Calculated properties

We ran DFT-r2SCAN on the C_Ni–O_Ni defect pair, with both C and O off-center, in nickel monoaluminide (Pm-3m, #221) (CsCl structure type, 108-site cell, pair separation 5.20 Å (site separation 4.96 Å), no common host neighbour, C with 1 Ni and 4 Al neighbours, O with 4 Al and 1 Ni neighbours) and found that its d_min(O-Al) is 1.96 Å and its O off-site displacement is 1.17 Å.